r2SCAN+rVV10 run on ordered In0.75Al0.25As (P-43m), Bi_{In} center, chemically ordered alloy finished: unpaired electrons (charge +2) = 0.0, unpaired electrons (charge +1) = 1, unpaired electrons (charge 0) = 0.0, local moment on the Bi atom (charge +1, in its PAW sphere) = -0.01 μB
HSE06-D3(BJ)//r2SCAN+rVV10 run on fluorinated wurtzite ZnO(10-10), with 11.9 F per nm², ligand transfer F* + SiHCl(CH3)2 → Cl* + SiHF(CH3)2, which hands Cl to a top Zn atom (originally bonded to 4 F and 1 O), 1.34 nm² cell (remark: not checked against measurements; the surface is metastable, as it has a lower form) finished: energy of the most strongly bound state found (relative to the separated reactants) = -1.62 eV, reaction energy (from the most strongly bound state found to the separated products) = 0.67 eV
LC-ωPBE-D3(BJ)/SMD//B3LYP-D4 run on Si(OH)3-OAs(OH)2 + H2PO4⁻ reaction in water (Si–O cleavage, cluster model of arsenic-doped oxide), 3 extra explicit H2O, [etchant] = 1 M, associative pathway (remark: this method missed its lab check; the change with temperature is unreliable) finished: log10 of the Eyring rate per bond in s⁻¹ (80 °C, 1 mol/L of etchant) = 3.5, log10 of the Eyring rate per bond in s⁻¹ (160 °C, 1 mol/L of etchant) = 3.3
DD-r2SCAN run on A-type La2O3, Fe_{La} center, total magnetic moment 4 μB for q = -1 and 3 μB for q = -2 (remark: it has rearranged away from the named sites; such values missed their lab check) finished: relaxation energy (charge -1, from the geometry of charge -2) = 1.81 eV
HSE06 hybrid DFT run on C on O's site near the interface of amorphous SiO2 on amorphous InGaZnO4 (model 2), 3.4 Å into the amorphous InGaZnO4 from interface 2 (remark: one site in one model; one charge is only metastable; the glass itself may hold the carrier; includes a wider rearrangement of the stack; this method missed its lab check) finished: transition level above valence band of amorphous InGaZnO4 (+2/+1) = 3.19 eV, transition level above valence band of amorphous InGaZnO4 (0/-1) = 2.63 eV
HSE06 hybrid DFT run on HfSiO4 (I41/amd), La on Hf's site next to interstitial H, charge +1, spin 1/2, about C1 symmetry, nucleus: H with 1 O at 0.99 Å and 1 La at 2.64 Å, part of the defect, 6.73 Å from the atom with the most spin (remark: the defect's images may have set the spin's place) finished: principal ¹H hyperfine value (smallest in size) = -0.24 MHz, principal ¹H hyperfine value (middle in size) = -0.32 MHz, principal ¹H hyperfine value (largest in size) = 0.59 MHz
PBEsol on HSE06 geometries run on C-type Y2O3, (V_{Y}–F_{O}) defect complex, charge -1, spin 1/2, on the Y site with 6 O at a mean 2.28 Å, about C1 symmetry, nucleus: O with 3 Y at 2.28 to 2.40 Å, with the most spin (remark: this charge is never the stable one) finished: isotropic ¹⁷O hyperfine coupling a = -20.1 MHz, axial ¹⁷O hyperfine coupling b (A∥ = a + 2b) = -87.2 MHz, quadrupole coupling eQVzz/h of ¹⁷O = -10.5 MHz, net spin on the atom (in its Voronoi cell) = 0.618 electrons
DD-RSH-CAM run on HfZrO4 (P21), interstitial Co, an ordered alloy (remark: a lower state may be missing; less sure for a partly filled d or f shell; a charge may not be stable; this method missed its lab check) finished: transition level above valence band (+1/0) = 5.45 eV, transition level below conduction band (+1/0) = 1.27 eV, transition level above valence band (0/-1) = 5.60 eV, transition level below conduction band (0/-1) = 1.12 eV, transition level above valence band (-2/-3) = 6.72 eV, transition level below conduction band (-2/-3) = 0.00 eV
r2SCAN meta-GGA run on amorphous In-Ga-Zn oxide (In:Ga:Zn = 1:2:1), In atom (with a share of the trapped electrons; neighbours O at 2.14, 2.25, 2.35, 2.54 and 2.54 Å; nearest metal Ga at 2.70 Å; 3.58 Å from the defect) at interstitial H (charge -1; as a hydroxyl; nearest metals Zn at 2.5 Å, Zn at 2.5 Å, Ga at 2.6 Å, Ga at 2.6 Å and Ga at 2.9 Å) (remark: a learned potential made the glass; metals trap two of the electrons, and in HSE06 such forms are almost never as stable as charge +1; includes a lasting rearrangement of the glass) finished: gain of s electrons in the atom's sphere (relative to the same atom without the defect) = 0.17
r2SCAN+rVV10 run on α-Al2O3 (1-102) surface without adsorbates, etch step *OH + *OH → *O + H2O(g) (H2O forming from OH and a neighbouring OH; once the site has reacted with 2 HBr), 1.22 nm² slab model (remark: the initial surface may have a lower form) finished: highest occupied level of the slab (before the step, relative to vacuum) = -7.41 eV, lowest unoccupied level of the slab (before the step, relative to vacuum) = -2.73 eV
r2SCAN-D4/SMD//B3LYP-D4 run on aqueous reaction Si(CH3)3(OSi(OH)3) + H3PO4 → Si(OH)(CH3)3 + Si(OH)3(OP(O)(OH)2), undissociated solutes at 1 mol L⁻¹ in pure water, no explicit solvent molecules (remark: checked against only a few measurements) finished: Gibbs energy of reaction at 25 °C = 12.9 kJ/mol
r2SCAN meta-GGA run on amorphous In-Zn oxide (In:Zn = 1:3), Zn atom (neighbours O at 1.94, 1.96 and 2.10 Å; H at 1.57 Å; nearest metal Zn at 2.82 Å; 1.57 Å from the defect) at an O vacancy with one H 4.1 Å away (charge -1; as H on metal; the missing O was bonded to 1 In and 3 Zn; the metals nearest to the vacant site are In at 1.4 Å, Zn at 1.8 Å, Zn at 2.1 Å, Zn at 2.7 Å and Zn at 3.3 Å) (remark: not checked against measurements; a learned potential made the glass; it may ionize in a larger cell; metals trap two of the electrons, and in HSE06 such forms are almost never as stable as charge +1; without the cell's charged background, about 0.2 eV higher per unit of positive charge; with the core hole its sign may differ) finished: initial-state Zn 1s binding-energy shift (relative to its element's mean in the defect-free film) = 0.37 eV, initial-state Zn 1s binding-energy shift (relative to the same atom without the defect) = 0.27 eV
LAK on r2SCAN geometries run on amorphous Ga-Zn-O with Ga:Zn = 2:1, Ga atom (bonded to 5 O; to 4 O without the defect; 3.86 Å from the defect) at an O vacancy holding one H (charge +1; as H on metal; the missing O was bonded to 3 Ga; nearest metals Ga at 1.6 Å, Ga at 2.2 Å, Ga at 2.7 Å, Zn at 3.2 Å and Ga at 3.5 Å) (remark: such values missed their lab check; a learned potential made the glass) finished: quadrupole coupling C_Q of ⁷¹Ga = -8.8 MHz
HSE06 hybrid DFT run on wurtzite AlN (P63mc), Si on Al's site next to a vacancy of N, net spin 0 μB at charge 0 and 1 μB at charge -1 (remark: such barriers missed their lab check, and real ones can be far lower) finished: Marcus capture barrier (electron capture at charge 0) = 0.00 eV
r2SCAN+rVV10 run on amorphous La2Si2O7, reaction La-O + H2 → La-H + H-O of one molecule with one La-O bond, at one 2.53 Å bond picked as typical, with the attacked La bonded to 8 O, and the leaving O to 4 La at angles of 93°, 103° and 111° to the bond (remark: this method missed its lab check on reaction energies; a learned potential made the glass; other bonds change too; the search is unsure in glasses with a metal; counted from a lower form of the glass) finished: free energy of reaction (each gas at 1 bar, 25 °C) = 2.29 eV, free energy of reaction (each gas at 1 bar, 400 °C) = 2.79 eV, free energy of reaction (each gas at 1 bar, 900 °C) = 3.47 eV
HSE06 on r2SCAN+rVV10 geometries run on monolayer GaSe-type AlSe on a polar monolayer of α-In2Se3-type Ga2Se3, 1×1 on 1×1 cells, the polar layer strained to fit, the polar layer's dipole towards GaSe-type AlSe, which lies on its fourfold side (remark: not checked against measurements) finished: theoretical band gap = 1.4 eV